DFT results

acetylacetone (enol) adsorbed on a free monolayer of WS2, coverage 0.72 per nm², intact by r2SCAN+rVV10 → closest-contact distance between adsorbate H and surface S atoms not bonded to each other 2.90 Å
SiH3(NiPr2) adsorbed on a free monolayer of MoS2, coverage 0.72 per nm², intact by r2SCAN+rVV10 → closest-contact distance between adsorbate H and surface S atoms not bonded to each other 2.97 Å